KCeSe₄ (P4/nbm) | DFT-HSE06 | maximum local spin moment: 0.959 μB
Gd₃CuSnS₇ (P6₃) | BEEF-vdW | maximum local spin moment: 6.740 μB
LiErS2 (R-3m) | MS-PBEl | maximum local spin moment: 2.855 μB
Y₃RuO₇ (C222₁) | DFT-r2SCAN (remark: not the ground state) | maximum local spin moment: 1.783 μB